DFT results

- oxygen on Mo(110), after 1 L of O2 at 600 K: PET-MAD (a learned potential) adsorption energy of the last O atoms added -5.10 eV, mean adsorption energy of oxygen -5.07 eV
- O adsorbed on monolayer Pt on Ir(111) after exposure to 30 L of O2 at 400 K: the mean of r²SCAN and BEEF-vdW adsorption energy of the last O atoms added -0.636 eV, mean adsorption energy of oxygen -0.567 eV
- oxygen on a monolayer of Ru on Pt(111), after 24 L of O2 at 350 K: BEEF-vdW (VASP, hop ceiling: 10) adsorption energy of the last O atoms added -2.13 eV, mean adsorption energy of oxygen -2.53 eV
- chemisorbed oxygen on Ru(0001) dosed at 350 K with 1 L of O2: the mean of r²SCAN and BEEF-vdW adsorption energy of the last O atoms added -2.87 eV, mean adsorption energy of oxygen -2.85 eV